Calculated properties

Ba$_2$BiNbO$_6$ (space group Amm2)
functional: RPBE
remark: doubtful
hole conductivity effective mass (directional harmonic mean): 0.265 m_e

In$_3$Ga$_2$AlAs$_6$ (space group P$\bar{4}$m2), +2.4% uniaxial strain along [100]
functional: PET-OMAD-S+D3(BJ) (machine-learned potential)
energy relative to the unstrained structure: 3.511 meV/atom
longitudinal stress in uniaxial tension (+) or compression (−): 1.869 GPa

Ti$_8$Si$_7$Ge (space group P2/m)
functional: TPSS
remark: doubtful: it includes the strain energy of another functional's geometry
enthalpy of formation: -0.6 eV per atom

SbInSe$_2$Te, 2D form, +2% biaxial strain in its plane
functional: PBEsol
remark: without LO-TO splitting
highest-frequency Γ mode without LO–TO splitting: 182 1/cm